Compound	Case	Functional	Remark	Longitudinal bulk acoustic wave velocity along the c axis, open circuit [km s⁻¹]
Gd-doped wurtzite AlN with Gd on 25% of cation sites	stress-free, one quasi-random Al36Gd12N48 cell	r²SCAN+rVV10	-	7.68
wurtzite AlN with Be on 25% of the cation sites and Ge on 25% of the cation sites	stress-free, one quasi-random Al24Be12Ge12N48 cell	DFT-HSE06	-	10.10
wz-Al0.75Sc0.25N with O impurities on 6.25% of anion lattice sites, compensated by vacancies on 2.08% of cation lattice sites	(0001) film at -1% biaxial strain, one quasi-random Al35Sc12N45O3 cell	DFT-r2SCAN	not checked against measurements	9.57
AlN (wurtzite), Zn content 12.5% and W content 4.17% of cation sites	stress-free, one quasi-random Al40Zn6W2N48 cell	DFT-PBEsol	-	8.97
Al-doped wurtzite Ga0.75Sc0.25N with Al on 16.7% of cation sites	stress-free, one quasi-random Ga28Sc12Al8N48 cell	DFT-HSE06	not checked against measurements	7.71
Gd-doped wurtzite Al0.75Sc0.25N with Gd on 4.17% of cation sites	stress-free, one quasi-random Al34Sc12Gd2N48 cell	r²SCAN+rVV10	-	8.85
wurtzite GaN with Ca on 25% of the cation sites and Ge on 25% of the cation sites	stress-free, one quasi-random Ga24Ca12Ge12N48 cell	r²SCAN+rVV10	not checked against measurements	7.05
Gd-doped wurtzite AlN with Gd on 16.7% of cation sites	(0001) film at -1% biaxial strain, one quasi-random Al40Gd8N48 cell	r²SCAN+rVV10	not checked against measurements	8.60
AlN (wurtzite), Ca content 8.33% and Si content 8.33% of cation sites	(0001) film at -2% biaxial strain, one quasi-random Al40Ca4Si4N48 cell	DFT (LDA)	not checked against measurements	10.72
wurtzite GaN with Er on 41.7% of the cation sites	stress-free, one quasi-random Ga28Er20N48 cell	DFT-r2SCAN	not checked against measurements	5.39
La-doped wurtzite Al0.83Sc0.17N with La on 16.7% of cation sites	stress-free, one quasi-random Al32Sc8La8N48 cell	r²SCAN+rVV10	-	7.90
GaN (wurtzite), Li content 12.5% and Hf content 25% of cation sites	stress-free, one quasi-random Ga30Hf12Li6N48 cell	DFT (LDA)	not checked against measurements	5.52
wurtzite AlN with Sc on 41.7% of the cation sites	(0001) film at -3% biaxial strain, one quasi-random Al28Sc20N48 cell	DFT-r2SCAN	not checked against measurements	9.09
wurtzite AlN with Zn on 8.33% of the cation sites and Zr on 8.33% of the cation sites	stress-free, one quasi-random Al40Zn4Zr4N48 cell	DFT-r2SCAN	-	9.63
AlN (wurtzite), Mg content 8.33% and Hf content 8.33% of cation sites	(0001) film at 0% biaxial strain, one quasi-random Al40Mg4Hf4N48 cell	r²SCAN+rVV10	not checked against measurements	9.17
Zn0.67Mg0.33O (wurtzite), Ce content 4.17% of cation sites, compensating cation vacancies 4.17% of cation sites	stress-free, one quasi-random Zn28Mg16Ce2O48 cell	DFT-r2SCAN	not checked against measurements	5.86